Computed values

When an O vacancy near the interface of monoclinic HfO2(001) on amorphous SiO2 (6.0 Å into the amorphous SiO2 from interface 1, total charge 0, reaction: Si-Si + HCl → Si-Cl + H-Si) is calculated with DFT-HSE06 (remark: one path at one site in one model; the reactants have a lower arrangement; not checked against measurements), the initial-state energy relative to the isolated neutral site and gas-phase HCl is 0.49 eV. We ran DFT-r2SCAN on a Si dangling bond (backed by three C) with added S near the interface of SiO2 on the polar faces of 4H-SiC (0.8 Å into the 4H-SiC from interface 1, the Si face, (0001), of 4H-SiC against SiO2) (remark: one site in one model; the site was built around H, so may be tight; a lower structure may be missing; the passivant also bonds to other atoms; its rebonding leaves an atom further out short of a bond; not checked against measurements) and found that its detachment energy of sulfur as a free atom, with the charge state staying at 0 is 2.77 eV. When S on the O site in beta-Ga2O3 (charge +2, at a 3-fold site of O, C1 symmetry, atom: the defect's S, with 1 O and 3 Ga as neighbours) is calculated with HSE06 at r²SCAN's lattice, the Einstein frequency along the stiffest axis (all other atoms fixed) is 480 cm⁻¹. When a Cl atom (bonded to B; Cl-B 1.90 Å; one of 2 alike) of intact adsorbed BCl3 on pristine GaAs (110) facet (coverage 0.74 per nm²) is calculated with r²SCAN+rVV10, the z − z(top heavy atom of the adsorbate-free surface) is 1.3 Å. When the aqueous cleavage of the Si-O bond of SiF3-OSiH3 (a cluster model of SiO2) by water (2 further explicit waters, in pure water, associative path) is calculated with ωB97M-V/C-PCM//B3LYP-D4 (remark: this method missed its lab check), the relative Gibbs energy of TS4 (Si-O bond breaking, 25 °C, separated reactants set to zero) is 34.6 kJ mol⁻¹ and the relative free energy of the product complex (PC) at 25 °C, with the sum of the isolated reactants set to zero is 32.4 kJ mol⁻¹. When Mo3Al (Pm-3n) (Cr3Si-type structure, in tension along [111], other stresses relaxed) is calculated with DFT-r2SCAN, the effective elastic modulus of the slowest sound wave at tensile strain ε = 20% is 21.9 GPa. When Mn in an interstitial position in cubic AsB (F-43m) (with the pure elements as reservoirs) is calculated with DFT-HSE06 (remark: a lower state may be missing; a hybrid suits this metal reservoir poorly; not checked against measurements), the formation energy with the Fermi level at midgap is 3.54 eV, the lowest-formation-energy charge state at midgap is 1 e, the charge-state +2 formation energy (EF at the VB maximum) is 2.34 eV, the charge-state +1 formation energy (EF at the VB maximum) is 2.62 eV, the charge-state 0 formation energy (EF at the VB maximum) is 3.66 eV and the charge-state -1 formation energy (EF at the VB maximum) is 5.45 eV. When gaseous Zn(nPr) (name: propylzinc) is calculated with binary-encounter-Bethe (BEB) theory on Hartree-Fock orbitals with an ωB97M-V threshold (remark: this method missed its lab check), the total electron-impact ionization cross section at the peak is 11.5 Å². We ran DFT-HSE06 on interstitial Ge near the interface of HfO2/SiO2 on Si0.75Ge0.25(001) strained to Si (7.0 Å into the Si0.75Ge0.25 from interface 4, the lower (001) face of Si0.75Ge0.25 against SiO2, bonded to 2 Ge + 4 Si at charge +2, bonded to 3 Si at charge -2) (remark: one site in one model) and found that its total spin magnetization in charge state 0 is 0.00 μB, its Ge–Si bond length, the shortest bond of the Ge atom, in charge state 0 is 2.322 Å and its IAO charge on the germanium atom (q = 0) is -0.03 e. When an O atom (bonded to 3 Ga; 3.77 Å from the defect) at an O vacancy holding one H (charge +1; as H on metal; the missing O was bonded to 3 Ga; nearest metals Ga at 1.9 Å, Ga at 2.0 Å, Ga at 2.3 Å, Ga at 3.4 Å and Ga at 3.4 Å) in amorphous Ga-Zn oxide (Ga:Zn = 5:1) is calculated with DFT-r2SCAN (remark: not checked against measurements; a learned potential made the glass; without the cell's charged background, about 0.2 eV higher per unit of positive charge; with the core hole its sign may differ), the ΔEB(O 1s, initial state) with respect to the pristine-film O average is -0.27 eV and the initial-state ΔBE(O 1s) vs. the same atom without the defect is -0.05 eV. We ran transition-state theory on RPBE with r²SCAN+rVV10's prefactor on a single Fe adatom at a triangular-microfacet step edge (B step) on the (111) face of Cu (remark: the same calculation in r2SCAN+rVV10 missed its lab check on barriers) and found that its k_edge per path for hopping along the step foot (T = 25 °C) is 1.2e+06 s⁻¹, its k_edge per path for hopping along the step foot (T = 100 °C) is 2.3e+07 s⁻¹, its k_edge per path for hopping along the step foot (T = 250 °C) is 6.8e+08 s⁻¹ and its k_edge per path for hopping along the step foot (T = 400 °C) is 4.4e+09 s⁻¹. When the intermediate in the aqueous cleavage of the Ga-N bond of Ga(OH)F(H2O)-NHGa(OH)2(H2O) (a cluster model of GaN) by HF with H3O⁺ (3 further explicit waters, etchant at 1 mol/L, its parts already together, a path on which the metal first binds the new group; at this point: with the bond whole and a new group other than water on the metal) is calculated with B3LYP-D4/C-PCM, the distance between the central Ga and the leaving N is 1.964 Å. We ran DD-PBE0 on HSE06 geometries on the complex formed by Al on the Hf site and F on the O site in polar orthorhombic HfO2 (Pca2_1) (charge +1, spin 1/2, on the O site with 3 Hf at a mean 2.10 Å, about C1 symmetry, nucleus: Hf with 7 O at 2.08 to 2.24 Å, 3.6 Å from the atom with the most spin) (remark: a lower, rearranged state exists; the electron may be partly the host's own) and found that its net spin within the atom's Voronoi cell is -0.002 electrons. When the complex formed by H in an interstitial position and H in an interstitial position in fluorite CaF2 (charge 0, D3d symmetry) is calculated with RPBE at r²SCAN's lattice, the bond length r(H–H) in the defect center is 0.729 Å. We ran ωB97M-V/SMD//B3LYP-D4 on the oxidative attack of Br2 on the In–P bond of the In(OH)2(H2O)–PH2 cluster model of InP in water (3 further explicit waters, etchant at 1 mol/L, multistep oxidation) (remark: this method missed its lab check; includes the metal's uptake of water; the metal may hold too few waters) and found that its ΔG(separated reactants → reactant complex) at 25 °C is 9.1 kJ mol⁻¹, its relative Gibbs free energy of INT1 vs. separated reactants (bond intact, oxidant split, no new non-water group on the metal, 25 °C) is -161.0 kJ mol⁻¹, its ΔG_INT2 vs. infinitely separated reactants, intact bond and no new non-aqua ligand at the metal after oxidant scission, 25 °C is -170.9 kJ mol⁻¹, its Gibbs free energy of TS3 (In-P bond cleavage) relative to the separated reactants at 25 °C is -164.8 kJ mol⁻¹ and its relative free energy of the product complex (PC) at 25 °C, with the sum of the isolated reactants set to zero is -286.9 kJ mol⁻¹. We ran r²SCAN+rVV10 on the band of the Hf-O stretch of O bonded to Hf and Zr (one mode per cell) at the reacting site before the step O-HfCl3* + H2O → O-HfCl2(OH)* + HCl (earlier: HfCl4 binds at O-H and loses Cl as HCl) on hydroxylated monoclinic ZrO2(-111) slab carrying 4.5 bridging OH groups per square nanometer (1.3 nm² cell) (remark: such values missed their lab check in r2SCAN+rVV10) and found that its harmonic normal-mode frequency is 737 cm⁻¹ and its harmonic band position after H → D exchange is 740 cm⁻¹. We ran harmonic transition-state theory on optB88-vdW//rev-vdW-DF2 on cleavage of hydrogen from surface-bound CHC, with C2 and H both staying adsorbed, on Ni2Al3(10-11) terminated by aluminum (remark: the same calculation in rev-vdW-DF2 missed its lab check on barriers) and found that its log₁₀ of the forward rate constant kf (s⁻¹) at 200 °C is 3.9, its log₁₀ of the forward rate constant kf (s⁻¹) at 300 °C is 5.5, its log₁₀ of the forward rate constant kf (s⁻¹) at 400 °C is 6.7 and its log10 of the reverse rate constant in s⁻¹ at 300 °C, per site at unit coverages is 6.2. We ran DFT-HSE06 on the complex formed by S on the O site and the O self-interstitial in alpha-quartz O2Si (charge +1, spin 1/2, about C1 symmetry, nucleus: S with 1 O at 1.57 Å and 1 Si at 2.17 Å, part of the defect and with the most spin) (remark: the isotropic part lacks core polarization) and found that its isotropic ³³S hyperfine constant is 19.0 MHz and its ³³S axial hyperfine coupling constant b (where A∥ = a + 2b) is 76.3 MHz. When arsenic-doped γ-InSe, R3m, with As substituting for 3.12% of the Se atoms (5.3×10²⁰ /cm³) (bulk layered crystal, periodic array of neutral dopants, site beside 3 In (in its layer's lower half, along z), at the undoped r2SCAN+rVV10 lattice, site symmetry 3m, no spin-orbit coupling) is calculated with TASK on r²SCAN+rVV10 geometries (remark: not checked against measurements; another form is close in energy, and other methods may prefer it), the spectral weight of the band crossing EF after unfolding is 67 %, the site-projected band weight on As (Fermi surface) is 15 % and the projected weight of the undoped band on the atom to be replaced, at the Fermi surface is 2.3 %. We ran DFT-HSE06 on the complex formed by Sn on the Ga site and H in an interstitial position in hexagonal GaN (net spin 1 μB at charge +1 and 0 μB at charge 0, in a metastable form at charge 0) (remark: one charge is never the lowest (negative U); such energies were too low in their lab check) and found that its Eem for electron capture at q = +1 (vertical, if radiative) is 0.28 eV, its E_opt (vertical), electron photoionization to the conduction band from charge 0 is 1.91 eV, its classical (Franck-Condon) emission energy for radiative hole capture at charge 0 is 1.30 eV and its vertical photoionisation energy for hole release from charge state +1 is 2.93 eV. When the reaction Al(CH3)3(g) + H* → Al(CH3)2* + CH4(g) (exchange with a surface group; the two bonds swap partners) at a surface Si atom on hydrogen-terminated 4H-SiC(11-20) surface (1.07 nm² cell) is calculated with r²SCAN+rVV10, the change in outward dipole moment per cell from the initial surface to the transition state is 0.06 e Å and the change in outward dipole moment per cell from the pre-reaction to the post-reaction surface (any gaseous product removed) is 0.01 e Å. We ran r²SCAN+rVV10 on rescaled rev-vdW-DF2 geometries on Nb in place of one Si atom 2.7 Å below the Si-terminated IrSi(011) surface (axes b < a < c) (remark: the same calculation in rev-vdW-DF2 missed its lab check on pure metals; a whole plane shifted sideways, so it may depend on the slab's size; reference state: a whole plane shifted sideways, so it may depend on the slab's size) and found that its impurity segregation energy, E(this site) − E(same site type 4.5 Å deep) is -0.39 eV. We ran r²SCAN+rVV10 on a loss peak (mostly the S-H stretch of hydrogen-bonded SH2 bonded to Zn; the lower in wavenumber of 2 such) in the infrared difference spectrum (after less before, reacting groups only, field normal to the surface, 20 cm-1 line width) of the step S-H* + MoO2Cl2 → S-MoO2Cl* + HCl on zinc-blende ZnS(110), with one H2S for each top Zn, a third of them split into SH and H (1.2 nm² cell) (remark: the product may have lower forms) and found that its harmonic normal-mode frequency is 2177 cm⁻¹. When Si-doped wurtzite Zn0.67Mg0.33O with Si on 2.08% of cation sites and charge-compensating vacancies on 2.08% of cation sites (stress-free, one quasi-random Zn30Mg16SiO48 cell, single domain) is calculated with DFT-r2SCAN (remark: not checked against measurements), the C11 is 188 GPa, the C12 is 106 GPa, the C13 is 96 GPa, the C33 is 181 GPa and the C44 is 42 GPa. We ran G0W0@ωB97X-D3(BJ)//ωB97X-D3(BJ) on gaseous Pt(O2CH) (name: (formato)platinum) (remark: not checked against measurements) and found that its IE of occupied level 13, numbered from the top with degenerate levels merged is 17.0 eV, its IE of occupied level 14, numbered from the top with degenerate levels merged is 20.3 eV, its IE of occupied level 15, numbered from the top with degenerate levels merged is 30.5 eV and its IE of occupied level 16, numbered from the top with degenerate levels merged is 33.5 eV. When an In atom (bonded to 5 O at 2.05 to 2.20 Å) in amorphous indium gallium zinc oxide with an atomic ratio of In:Ga:Zn = 1:2:1 (defect-free, quenched sample 6) is calculated with LAK on r²SCAN geometries (remark: such values missed their lab check, which had only other elements; a learned potential made the glass), the ¹¹⁵In quadrupolar coupling constant C_Q is 335 MHz. We ran HSE06 on r²SCAN+rVV10 geometries on Sn-doped wurtzite ZnO with Sn on 2.08% of cation sites and charge-compensating vacancies on 2.08% of cation sites (stress-free, one quasi-random Zn46SnO48 cell, lowest unconstrained path found for polarization reversal in 48 formula units) and found that its theoretical VBM–CBM gap (at the transition state) is 2.22 eV. When polar orthorhombic (Pca21) Hf0.5Zr0.5O2 with Zn on 6.25% of the cation sites and W on 6.25% of the cation sites (stress-free, one quasi-random Hf14Zr14Zn2W2O64 cell, lowest unconstrained path found for polarization reversal in 32 formula units) is calculated with DFT-r2SCAN (remark: not checked against measurements), the switching barrier Eb is 25.8 meV per formula unit. We ran DFT-r2SCAN on H at an interstitial site in a-SnO2 (charge -1, as a hydroxyl whose O is bonded to Sn at 2.00 Å, Sn at 2.06 Å, with the next O 1.42 Å from H) (remark: a learned potential made the glass; this method's wavenumbers just missed their lab check) and found that its ω(O-H), harmonic stretch is 2382 cm⁻¹, its bond length d(O-H) is 1.034 Å and its Bader charge on H is 0.65 e. When an O atom (bonded to 4 In; 3.60 Å from the defect) at an O vacancy with one H 2.7 Å away (charge -1; as H on metal; the missing O was bonded to 4 In; the metals nearest to the vacant site are In at 1.9 Å, In at 2.3 Å, In at 2.6 Å, In at 2.7 Å and In at 2.8 Å) in amorphous indium gallium zinc oxide with an atomic ratio of In:Ga:Zn = 3:1:1 is calculated with HSE06 on r²SCAN geometries (remark: such values missed their lab check; a learned potential made the glass; it may ionize in a larger cell; metals trap two of the electrons, and in HSE06 such forms are almost never as stable as charge +1), the C_Q(¹⁷O) is -1.64 MHz. When F-43m InAs containing 5.6×10²⁰ cm⁻³ of Zr_In defects (3.12% of In sites) (periodic array of neutral dopants, at the undoped r2SCAN+rVV10 lattice, site symmetry 222, no spin-orbit coupling) is calculated with TASK on r²SCAN geometries (remark: the same calculation in HSE06 missed its lab check; another form is close in energy, and other methods may prefer it; dopant states pin the Fermi level, so the carrier count is an estimate), the optical bandgap increase with EF raised rigidly in the undoped host bands to give the same electron count is 0.509 eV, the optical mass for the same number of electrons added to the frozen bands of the undoped host is 0.105 m_0 and the bare plasma energy for the same number of electrons in the rigid bands of the undoped host is 0.605 eV. We ran harmonic transition-state theory on RPBE//rev-vdW-DF2 on the reaction Mo(CO)6* → Mo(CO)5* + CO* on Si-terminated tetragonal MoSi2(112) precovered with 4.8 I per nm² (1.65 nm² cell) (remark: may be too fast, as any rise to the separated fragments isn't counted; the reactant is unbound in this method, so this means little) and found that its log₁₀ of the forward rate constant kf (s⁻¹) at 200 °C is -3.9, its log₁₀ of the forward rate constant kf (s⁻¹) at 300 °C is -1.1 and its log₁₀ of the forward rate constant kf (s⁻¹) at 400 °C is 0.9.